Simulation summary

crystal & symmetry & system & functional & remark & result & observed \\
\hline
rhombohedral ZnSe & R-3m & - & MVS & - & directionally averaged hole effective mass (harmonic mean) 0.718 mₑ & ZnSe (zincblende, F-43m): hole mass 0.6 m_e \\
monoclinic CuBS$_2$ & P2$_1$ & uniaxial [001] strain of -0.75% & LDA & - & directionally averaged hole effective mass (harmonic mean) 1.460 mₑ & - \\
orthorhombic SnGe$_2$SiO$_8$ & Cmmm & uniaxial [010] strain of +0.8% & r2SCAN & - & directionally averaged hole effective mass (harmonic mean) 1.435 mₑ; strain energy per atom 0.726 meV per atom; uniaxial stress (tension positive) 3.560 GPa & - \\
cubic SrSiCl$_6$ & Fm-3m & lattice parameters set to BaSiCl$_6$ values & HSEsol+SOC & doubtful & directionally averaged hole effective mass (harmonic mean) 2.576 mₑ & - \\
triclinic C$_7$H$_5$Cl$_2$NO$_2$ & P-1 & lattice parameters set to C$_7$H$_5$Br$_2$NO$_2$ values & rVV10 & doubtful & directionally averaged hole effective mass (harmonic mean) 3.800 mₑ & - \\
tetragonal Cs$_2$SCl$_2$Br$_4$ & I4/mmm & - & TASK & - & directionally averaged hole effective mass (harmonic mean) 2.124 mₑ & - \\
rhombohedral ZnSiO$_3$ & R32 & - & LDA (VWN) & doubtful & directionally averaged hole effective mass (harmonic mean) 1.275 mₑ & - \\
trigonal HgSe & P3$_2$21 & uniaxial [1-100] strain of +1.6% & HSE06 & doubtful: two programs disagree under PBEsol & directionally averaged hole effective mass (harmonic mean) 1.162 mₑ & unstrained HgSe (zinc blende, F-43m): hole mass 0.78 m_e \\
Zn3CdGa2N2O4 & P1 & +1.5% uniaxial strain along [100] & r2SCAN & - & directionally averaged hole effective mass (harmonic mean) 0.483 mₑ; strain energy per atom 1.819 meV per atom; uniaxial stress (tension positive) 3.241 GPa & - \\
monoclinic ordered RbTe$_{0.75}$Se$_{0.25}$ & Pm & (001)-plane biaxial strain: -1.5% & GLLB-SC & - & directionally averaged hole effective mass (harmonic mean) 0.788 mₑ & - \\
triclinic C$_2$H$_9$N$_5$S$_7$ & P-1 & - & r2SCAN & - & directionally averaged hole effective mass (harmonic mean) 2.735 mₑ & - \\
tetragonal NaCuGa$_2$Te$_4$ & I-42m & - & TASK & - & directionally averaged hole effective mass (harmonic mean) 0.368 mₑ & - \\
orthorhombic GeH$_3$Cl & Cmc2$_1$ & under 1 GPa pressure & LDA & doubtful & directionally averaged hole effective mass (harmonic mean) 1.248 mₑ & - \\
hexagonal CsAcTe$_2$ & P6$_3$/mmc & - & r2SCAN & - & directionally averaged hole effective mass (harmonic mean) 0.736 mₑ; Hill shear modulus 13.29 GPa; VRH Young's modulus 33.68 GPa; elastic stiffness coefficient c$_{11}$ 41.82 GPa; elastic stiffness coefficient c$_{12}$ 16.64 GPa & - \\
orthorhombic C$_2$H$_6$Cl$_5$TaTe & Cmc2$_1$ & under 4 GPa pressure & rVV10 & - & directionally averaged hole effective mass (harmonic mean) 1.187 mₑ & - \\
trigonal In$_2$AlPAs$_2$ & P3m1 & under 1.5 GPa pressure & MS1 & - & directionally averaged hole effective mass (harmonic mean) 0.166 mₑ & - \\
Sr5N2Se2 & C2/m & -1.5% biaxial strain in the (001) plane & r2SCAN & - & directionally averaged hole effective mass (harmonic mean) 1.736 mₑ; strain energy per atom 3.998 meV per atom; ⟨σ$_∥$⟩ (tension positive) -1.567 GPa & - \\
KZn2I5 & C2 & - & LDA & - & directionally averaged hole effective mass (harmonic mean) 0.886 mₑ & - \\
tetragonal MgSn$_5$O$_6$ & P4mm & under 3 GPa pressure & LDA & doubtful: the gap is so narrow that the bands may be inverted & directionally averaged hole effective mass (harmonic mean) 1.636 mₑ & - \\
Cs4KCuO2Se & P4/mmm & - & SCAN+rVV10 & doubtful & directionally averaged hole effective mass (harmonic mean) 2.098 mₑ & - \\
monoclinic Ba$_2$Cu$_2$Cd$_2$O$_5$ & C2/m & - & r2SCAN & - & directionally averaged hole effective mass (harmonic mean) 2.243 mₑ; Hill shear modulus 24.34 GPa; VRH Young's modulus 66.75 GPa; Poisson's ratio (Voigt–Reuss–Hill average) 0.371; v$_L$ (polycrystal) 4.131 km s⁻¹ & - \\
monoclinic MgBeMn$_2$Te$_4$ & Cm & uniaxial [010] strain of +4.5% & r2SCAN & - & directionally averaged hole effective mass (harmonic mean) 0.711 mₑ; largest atomic spin magnetic moment 4.368 μB & - \\
SiO2 & P6322 & -2.4% uniaxial strain along [11-20], other dimensions held & HSE06 & doubtful: the cells may differ in a second way, such as a distortion that only some of them made, so their differences needn't come from the stated change & directionally averaged hole effective mass (harmonic mean) 1.879 mₑ; strain energy per atom 1.807 meV per atom; uniaxial stress (tension positive) -1.411 GPa & - \\
cubic Na$_3$P & Pm-3m & - & PBEsol & - & directionally averaged hole effective mass (harmonic mean) 1.397 mₑ; Hill shear modulus 6.60 GPa; VRH Young's modulus 17.12 GPa; elastic stiffness coefficient c$_{11}$ 40.55 GPa; elastic stiffness coefficient c$_{12}$ 0.82 GPa & - \\
InAsSSe2 & P3m1 & - & MN15-L & doubtful & directionally averaged hole effective mass (harmonic mean) 0.569 mₑ & - \\
monoclinic Ga$_3$AlN$_3$P & Pm & - & MGGAC & - & directionally averaged hole effective mass (harmonic mean) 0.396 mₑ & - \\
orthorhombic Ag$_3$HfH$_7$ & Fmm2 & - & PBEsol & - & directionally averaged hole effective mass (harmonic mean) 0.465 mₑ & - \\
tetragonal ScAgOSe & P4/nmm & - & HLE17 & doubtful & directionally averaged hole effective mass (harmonic mean) 0.676 mₑ & - \\
rhombohedral NaCdI$_3$ & R-3 & (0001)-plane biaxial strain: -1% & PBEsol & - & directionally averaged hole effective mass (harmonic mean) 0.902 mₑ; strain energy per atom 0.767 meV per atom; ⟨σ$_∥$⟩ (tension positive) -0.289 GPa & - \\
cubic TlMnBr$_3$ & Pm-3m & - & PBEsol & - & directionally averaged hole effective mass (harmonic mean) 0.705 mₑ; largest atomic spin magnetic moment 4.219 μB & - \\
C16H8Se3 & P212121 & on the lattice of C16H8S3 & rVV10 & - & directionally averaged hole effective mass (harmonic mean) 2.798 mₑ & - \\
Cs$_2$NaScCl$_6$ double perovskite & Fm-3m & - & r2SCAN & doubtful & directionally averaged hole effective mass (harmonic mean) 1.775 mₑ & - \\